Computed values

gaseous MoCp2(OMe)2, name: bis(cyclopentadienyl)dimethoxomolybdenum / binary-encounter-Bethe (BEB) theory on Hartree-Fock orbitals with an ωB97M-V threshold (remark: not checked against measurements; Hartree-Fock's electronic state may differ from DFT's) / Maxwellian electron-impact ionization rate coefficient at T_e = 2 eV 1.9e-15 m³/s / Maxwellian electron-impact ionization rate coefficient at T_e = 3 eV 1e-14 m³/s / Maxwellian electron-impact ionization rate coefficient at T_e = 5 eV 5.3e-14 m³/s / Maxwellian electron-impact ionization rate coefficient at T_e = 10 eV 2.5e-13 m³/s
gaseous GaMe(OMe)2, name: dimethoxo(methyl)gallium / binary-encounter-Bethe (BEB) theory on Hartree-Fock orbitals with an ωB97M-V threshold (remark: not checked against measurements) / Maxwellian electron-impact ionization rate coefficient at T_e = 2 eV 2.1e-16 m³/s / Maxwellian electron-impact ionization rate coefficient at T_e = 3 eV 2e-15 m³/s / Maxwellian electron-impact ionization rate coefficient at T_e = 5 eV 1.5e-14 m³/s / Maxwellian electron-impact ionization rate coefficient at T_e = 10 eV 8.5e-14 m³/s